{"formula": "TiPtAl2", "sg": "Pmc21", "xc": "GGA-PBEsol", "DOS within ~0.2 eV of EF [states/eV per atom]": 0.752}
{"formula": "trigonal BaSi2", "case": "shear strain of +3% between the [11-20] and [0001] directions", "xc": "PBE+D3", "DOS within ~0.2 eV of EF [states/eV per atom]": 0.266, "ΔE vs. the undeformed cell [meV atom⁻¹]": 3.555, "shear stress σs [GPa]": 1.494}
{"formula": "MnFeAs", "sg": "P-62m", "case": "ε_biax = -0.75% in the (10-10) plane", "xc": "GGA-PBE", "remark": "doubtful", "DOS within ~0.2 eV of EF [states/eV per atom]": 0.428, "spin polarisation of the electronic states near the Fermi level [%]": -30.00}
{"formula": "Zr4CN3", "sg": "Cmmm", "xc": "RPBE", "DOS within ~0.2 eV of EF [states/eV per atom]": 0.289}
{"formula": "Au3InGa2C3", "sg": "P-62m", "case": "constrained to the Tl3InGa2C3 lattice", "xc": "GGA-PBEsol", "remark": "doubtful", "DOS within ~0.2 eV of EF [states/eV per atom]": 0.364}
{"formula": "Si5C3", "sg": "Cm", "case": "shear strain of +0.75% between the [001] and [010] directions", "xc": "SCAN", "DOS within ~0.2 eV of EF [states/eV per atom]": 0.100}
{"formula": "FePtNi2", "sg": "Pmma", "case": "under uniaxial strain of -2.4% in the [100] direction", "xc": "RPBE", "DOS within ~0.2 eV of EF [states/eV per atom]": 0.729, "spin polarisation of the electronic states near the Fermi level [%]": -55.82, "maximum local spin moment [μB]": 2.961}
{"formula": "PdAu", "sg": "R-3m", "case": "ε_biax = -0.5% in the (0001) plane", "xc": "SCAN", "DOS within ~0.2 eV of EF [states/eV per atom]": 0.598, "average Fermi velocity [10⁵ m/s]": 5.511}
{"formula": "RuIrSi4", "sg": "R-3m", "case": "+1% biaxial strain in the (0001) plane", "xc": "GGA-PBE", "DOS within ~0.2 eV of EF [states/eV per atom]": 0.536, "ΔE vs. the undeformed cell [meV atom⁻¹]": 1.062, "direction-averaged in-plane stress σip (positive for tension) [GPa]": 0.856}
{"formula": "ScGa2AlO6", "sg": "P4/mmm", "case": "at 3 GPa", "xc": "GGA-PBEsol", "DOS within ~0.2 eV of EF [states/eV per atom]": 0.599}
{"formula": "Mo3Ir", "sg": "Pm-3n", "case": "+1.5% biaxial strain in the (110) plane", "xc": "GGA-PBEsol", "DOS within ~0.2 eV of EF [states/eV per atom]": 1.213, "ΔE vs. the undeformed cell [meV atom⁻¹]": 9.497, "direction-averaged in-plane stress σip (positive for tension) [GPa]": 6.640}
{"formula": "TiNbGe4", "sg": "F222", "case": "at 10 GPa", "xc": "r²SCAN", "DOS within ~0.2 eV of EF [states/eV per atom]": 0.282}
{"formula": "CaIr2As2", "sg": "I4/mmm", "xc": "r²SCAN", "DOS within ~0.2 eV of EF [states/eV per atom]": 0.362}
{"formula": "Ta2Ag", "sg": "Cmmm", "xc": "r²SCAN", "DOS within ~0.2 eV of EF [states/eV per atom]": 0.833}
{"formula": "CdIn2GeO6", "sg": "P-6m2", "xc": "PW91", "DOS within ~0.2 eV of EF [states/eV per atom]": 0.086}
{"formula": "Y2GaIn2As", "sg": "Amm2", "case": "P = 1 GPa", "xc": "LAK", "DOS within ~0.2 eV of EF [states/eV per atom]": 0.288}
{"formula": "TaMnPb2Si2", "sg": "C2/m", "xc": "WC", "DOS within ~0.2 eV of EF [states/eV per atom]": 0.589, "spin polarisation of the electronic states near the Fermi level [%]": -28.11, "maximum local spin moment [μB]": 3.679}
{"formula": "PdNiCu2Sn4", "sg": "P-3m1", "case": "constrained to the PdNiAu2Sn4 lattice", "xc": "GGA-PBEsol", "DOS within ~0.2 eV of EF [states/eV per atom]": 0.417}
{"formula": "TiCu", "sg": "Pmma", "xc": "LAK", "DOS within ~0.2 eV of EF [states/eV per atom]": 0.615, "average Fermi velocity [10⁵ m/s]": 3.354, "spin polarisation of the electronic states near the Fermi level [%]": 30.67, "maximum local spin moment [μB]": 0.720}
{"formula": "In3Sn2", "sg": "Fmmm", "case": "ε_biax = +0.8% in the (001) plane", "xc": "GGA-PBEsol", "DOS within ~0.2 eV of EF [states/eV per atom]": 0.510, "direction-averaged in-plane stress σip (positive for tension) [GPa]": 0.296}
{"formula": "Cd3BiPAs2", "sg": "P-6m2", "xc": "GGA-PBEsol", "DOS within ~0.2 eV of EF [states/eV per atom]": 0.205}
{"formula": "MgZrRuGa", "sg": "F-43m", "xc": "DFT-LDA", "DOS within ~0.2 eV of EF [states/eV per atom]": 0.601, "average Fermi velocity [10⁵ m/s]": 4.535}
{"formula": "hcp Ru", "xc": "GGA-PBE", "remark": "doubtful", "DOS within ~0.2 eV of EF [states/eV per atom]": 0.775}
{"formula": "Y2Zr3Al3", "sg": "Amm2", "xc": "LDA+SOC", "DOS within ~0.2 eV of EF [states/eV per atom]": 0.855}